DFT results

According to DFT-HSE06, the N_O–Na_Mg complex in rock salt MgO (charge state +1, total spin 1/2, point group approx. Cs) (remark: this charge is never the stable one) has a net spin magnetization summed over all Mg sites of 0.04 electrons, a net spin magnetization summed over all N sites of 0.74 electrons, a net spin magnetization summed over all Na sites of 0.00 electrons and a net spin magnetization summed over all O sites of 0.22 electrons.